Calculated properties

Crystal	Symmetry	Case	Theory	Remark	Result
VPd4Cu3	Pmma	Nb substituting for V, 1 in 4	DFT-PBEsol	doubtful	length of lattice vector a 8.668 angstrom; unit cell dimension b 5.482 angstrom; unit cell dimension c 4.483 angstrom; mean distance between the dopant and its 12 nearest neighbours 2.687 angstrom; ΔV_atom/V_atom 1.210 %
trigonal Hf3Ta2S5Se5	P3m1	-	DFT (r2SCAN)	-	density of states within about 0.4 eV of the Fermi energy 0.310 states/eV per atom
orthorhombic WMo3Se4Te4	Pmm2	-	hybrid DFT (HSE06)	-	theoretical width of the largest electronic gap close to E_F 1.215 eV; theoretical E_LUMO − E_HOMO 1.215 eV
triclinic HfZrTiPd4As4	P1	neutral arsenic vacancy defect (VAs) (next to 4 Pd, 2 Ti and 2 Zr), 33-atom cell, chemical potentials of the pure elements	DFT (r2SCAN)	-	ΔE_f 3.06 eV
tetragonal TaMnIrRh	I-4m2	neutral antisite rhodium on the iridium sublattice (RhIr), 32-atom cell, chemical potentials of the pure elements	DFT-PBEsol	-	ΔE_f 0.19 eV
trigonal Mg2Ga	P31c	silicon-for-gallium substitution (SiGa) (9-fold site), substitution level 1/18	vdW-DF-cx	doubtful: the cells may differ in a second way, such as a distortion that only some of them made, so their differences needn't come from the stated change	density of states within about 0.4 eV of the Fermi energy 0.318 states/eV per atom
tetragonal VNi14Ga	P4/mmm	-	DFT-PBEsol	-	density of states within about 0.4 eV of the Fermi energy 1.381 states/eV per atom; spin polarisation near the Fermi level -35.42 %; largest on-site spin moment 0.648 μ_B
Zr3Ti5Au2Ag2	Imm2	-	TM	-	density of states within about 0.4 eV of the Fermi energy 0.771 states/eV per atom
rhombohedral Ga4AlP3As2	R3m	(11-20) facet, film thickness 7.8 Å	hybrid DFT (HSE06)	-	theoretical bandgap 1.82 eV
tetragonal Sc4Ru3Co	I4/mmm	(100) facet, film thickness 6.7 Å	HSE03	-	magnetic moment 0.28 μB/atom
RuNi4	I4/m	(110) surface, 11.9 Å film	PET-OMat-S (machine-learned potential)	-	surface energy per unit area 2.40 J m⁻²
monoclinic Ge3Sb2SeTe5	Cm	neutral germanium vacancy defect (VGe) (site 1 of 3), 33-atom cell, chemical potentials of the pure elements	rVV10	-	ΔE_f 0.62 eV
monoclinic ZrTiSe2Te2	Pm	-	rVV10	-	E_f -0.95 eV/atom
V3Rh2Pt3	Pm	-	DFT (r2SCAN)	doubtful	E_mix (ref. V3Rh5 and V3Pt5, both Amm2) -38.35 meV/atom
orthorhombic NbVO5	Pnma	cadmium-for-vanadium substitution (Cd_V), substitution level 1/4	vdW-DF-cx	-	theoretical width of the largest electronic gap close to E_F 0.904 eV; theoretical E_LUMO − E_HOMO 0.325 eV
monoclinic K2AgAuSeS	Cm	-	MACE-MPA-0 (machine-learned potential)	-	E_f -0.67 eV/atom
monoclinic Mn5Fe2	C2/c	(001) facet, film thickness 6.2 Å	PBEsol+SOC	doubtful	magnetic moment 0.32 μB/atom
K2CdPbO4	P2/m	neutral Xe interstitial, 32-atom cell, from the pure elements	DFT-PBEsol	-	ΔE_f 5.04 eV
orthorhombic AgGaSO	I212121	-	DFT (LDA)	doubtful: it includes the strain energy of another functional's geometry	E_mix (ref. AgGaS2 and AgGaO2, both I-42d) 20.40 meV/atom
CsHgBrI2	P21/m	-	DFT (r2SCAN)	-	volume 46.8 Å3/atom
tetragonal MnFe8	I4/mmm	(110) facet, film thickness 17.7 Å	DFT-PBEsol	-	WF 4.97 eV
L12 FePd3	Pm-3m	-	PBEsol+DMFT	-	maximum dynamically screened moment of a d shell in the paramagnetic state 2.988 μ_B; max. d-shell μ_inst 3.098 μ_B
orthorhombic BaSrGa4O8	Imm2	lead-for-gallium substitution (PbGa), substitution level 1/8	DFT (LDA)	-	total spin magnetic moment of the cell 0.987 μ_B; largest on-site spin moment 0.185 μ_B
TeSe2	R-3m	sheet, 1 layer	HISS	-	theoretical minimum vertical band gap 1.638 eV
tetragonal MoOBr4	I4	fluorine-for-oxygen substitution (FO), substitution level 1/5	r2SCAN+rVV10	-	energy of substitution -0.58 eV
cubic Ba2PtInO6	Fm-3m	neutral boron in an interstitial position (B_i), 30-atom cell, chemical potentials of the pure elements	r2SCAN-L	doubtful: it includes the strain energy of another functional's geometry	ΔE_f -0.57 eV
Cr2TeO6	-	thin (001)-oriented layer, ca. 9 Å thick, outermost oxygen exchanged for selenium	DFT-PBEsol	-	⟨d_NN⟩ 2.003 angstrom; distance between the outermost atomic planes 11.47 angstrom; nearest-neighbor distance between a substituted site and the rest of the film 2.373 angstrom
rhombohedral Ti2Fe3Sb2	R3m	neutral hydrogen in an interstitial position (H_i), 28-atom cell, chemical potentials of the pure elements	MACE-MPA-0 (machine-learned potential)	-	ΔE_f 0.03 eV
orthorhombic Pt3ZnSb2	Cmcm	-	DFT-PBEsol	-	volume 19.0 Å3/atom
tetragonal Mo6CoPt	P4/mmm	neutral antisite molybdenum on the cobalt sublattice (MoCo), 32-atom cell, chemical potentials of the pure elements	DFT (r2SCAN)	-	ΔE_f 0.42 eV
tetragonal CaSc2Pd2	P4/mbm	neutral calcium vacancy defect (VCa), periodic cell with 30 atoms	DFT (r2SCAN)	-	mean outward NN displacement Δr around the defect -0.052 angstrom; largest host-atom relaxation distance 0.280 angstrom
tetragonal CaTaNO2	I4/mcm	molybdenum-for-tantalum substitution (MoTa), substitution level 1/8	SOGGA	-	total spin magnetic moment of the cell 1.001 μ_B; largest on-site spin moment 0.746 μ_B